Simulation summary

monoclinic SrSbS<sub>2</sub>I (P2<sub>1</sub>/m), (110) surface plane, 16.8 Å film by DFT-HSE06 => electron affinity 3.7 eV